Simulation summary

## InGaO3 in C2/m, at 16 GPa
r²SCAN results
longest O–X distance (X = first-shell neighbor): 2.305 Å
change in cell volume: -8.592 %

## monoclinic Co$_{4}$HfZrSi$_{4}$ in C2/m
GGA-PBE results
a-axis lattice constant: 10.33 Å
length of lattice vector b: 3.735 Å
lattice constant c: 7.471 Å
ρ: 7.632 g/cm^3
mean NN distance: 2.367 Å
∠(a, c) of the conventional cell: 111.2 deg